Computed values

| crystal | space group | theory | calculated bandgap energy [eV] |
|---|---|---|---|
| monoclinic Br4 In2 Zn1 | P2<sub>1</sub> | HSE06 hybrid DFT | 3.31 |